Computed values

DFT (r2SCAN) run on amorphous Hf37Ti37Al26 oxide (remark: a learned potential made the glass) finished: zero-frequency dielectric constant = 18.9
DFT (r2SCAN) run on amorphous Zn46In30Sn24 oxide (remark: a learned potential made the glass) finished: zero-frequency dielectric constant = 15.1
DFT (r2SCAN) run on non-crystalline Si0.65B0.23Al0.12O1.82 (remark: a learned potential made the glass) finished: zero-frequency dielectric constant = 4.07
DFT (r2SCAN) run on non-crystalline Si0.71P0.15Mg0.14O1.94 (remark: a learned potential made the glass) finished: zero-frequency dielectric constant = 4.64